Calculated properties

- BaTi2P2 in I4/mmm: PBEsol resistivity times mean free path, ρλ (in the basal plane) 12.37 10⁻¹⁶ Ω m², resistivity times mean free path, ρλ (along c) 16.55 10⁻¹⁶ Ω m², Poisson's ratio (Hill average) 0.279, longitudinal speed of sound in a polycrystal 4.922 km/s, transverse speed of sound in a polycrystal 2.726 km/s, elastic Debye temperature 326.9 K
- GaSiIO6 in P312, #149: PBEsol elastic Debye temperature 604.1 K